When WO3 (monoclinic, P21/c) is measured, the band gap is 2.8 eV. Calculations on WO3 (P-421m) with r2SCAN+rVV10 yield a calculated maximum gap around the Fermi energy of 1.616 eV and a calculated energy separation between the highest filled and lowest empty states of 1.616 eV.